Simulation summary

| compound | symmetry | system | theory | remark | result |
|---|---|---|---|---|---|
| ScHf3N | Pmn21 | - | r2SCAN | - | density 10.57 g/cm^3; ΔE vs. competing phases 73 meV atom⁻¹; E_coh 6.39 eV per atom; total DOS at the Fermi energy 0.68 per eV per atom |
| CsCu6O8 | C2/m | - | r2SCAN | - | V/N 19.4 Å³/atom |
| triclinic Mn₅Ag₆PoF₃₆ | P1 | - | r2SCAN+U | - | V/N 13.2 Å³/atom |
| rhombohedral ScSb₃Te₆ | R3̄m | - | r2SCAN+rVV10 | - | shear elastic modulus 19 GPa; modulus of elasticity 47 GPa |
| tetragonal In₉Mg | P4/mmm | - | r2SCAN+rVV10 | - | density 7.01 g/cm^3; ΔE vs. competing phases 8 meV atom⁻¹; E_coh 2.59 eV per atom; total DOS at the Fermi energy 0.41 per eV per atom |
| rhombohedral Sc₃Gd₁₃O₂₄ | R3̄ | - | r2SCAN | - | ΔEf -3.72 eV per atom |
| orthorhombic PdK₂As₂ | Cmcm | - | HSE06 | - | computed E_gap 0.00 eV |
| CaMgS2 | R-3m | - | r2SCAN | - | ΔEf -2.04 eV per atom |
| Ca5Lu5Co2Ni14GaSi3 | P-1 | - | r2SCAN | - | shear elastic modulus 51 GPa; modulus of elasticity 132 GPa |
| rhombohedral OsAgO₃ | R3̄c | - | r2SCAN | - | density 10.18 g/cm^3; ΔE vs. competing phases 100 meV atom⁻¹; E_coh 4.65 eV per atom |
| trigonal Al₄TiC₄ | P3̄m1 | neutral V_Al center | r2SCAN | - | change in net spin moment caused by a single vacancy 0.00 Bohr magnetons |
| monoclinic WTl₂O₄ | C2 | ion: Tl, by: vacancy, directions: 1 | a search for hops corrected in HSE06 (with a learned potential, which alone relaxed some or all structures) | - | Tl vacancy migration barrier along the lowest-energy path (HSE06) 0.44 eV |
| rhombohedral BeBa₃O₄ | R3̄c | F_O center | the study of a defect in HSE06 (with r2SCAN's lattice and size correction) | - | dopant donor level below the CBM (HSE06) 0.14 eV; ionisation energy of the defect's deepest level with respect to the nearer band edge (HSE06) 0.14 eV |
| BaZr2TaC2N2 | R-3m | - | r2SCAN | - | K0 201 GPa |
| pseudobrookite-type TiGa₂O₅ (011) surface | - | - | r2SCAN | - | E_vac − E_VBM 7.09 eV |
| triclinic Fe₈Ca₇LiTe₈O₄₈ | P1 | - | r2SCAN+U | the magnetic order is undecided | max. atomic moment 3.40 Bohr magnetons |